First-principles data

Within DFT (r2SCAN), Sc2Ti3C4 (space group C2/m) is found to have a mass density of 4.21 g/cm^3, a signed distance to the hull of all other phases (positive above) of 42 meV per atom, a cohesive energy of the solid of 6.65 eV per atom and a Fermi-level density of states of 0.37 per eV per atom. Within DFT (r2SCAN), Ag2Be3O4 (space group R-3m) is found to have a rigidity modulus of 53 GPa and a Young's modulus (Y) of 142 GPa. AuNb2Ta (space group P4/nmm) was studied in DFT (PBEsol), where its rigidity modulus equals 52 GPa and its Young's modulus (Y) equals 144 GPa. Within DFT (PBEsol), C4PbSb3Ta2Ti4 (space group P-3m1) is found to have a volume per atom of 17.0 Å^3/atom.